Simulation summary

| compound | functional | E − E_start [eV] |
|---|---|---|
| Si: silicon with 1 B, 1 N and 2 H added, and 1 Si removed, structure 35b7e8 | r2SCAN | -0.56 |